Q: What does r²SCAN+rVV10 give for a 5-layer stack of MoS2 in AbA CaC AcA CaC AcA stacking (stacking listed bottom to top, anions in uppercase) (remark: not checked against measurements)?
A: The ⟨φ⟩_5 − ⟨φ⟩_4 (layer averages of the electrostatic potential at the atoms, numbered from the lowest layer) is -7.5 mV and the interlayer electron transfer from layer 4 up to layer 5 is 0.07 ×10¹² cm⁻².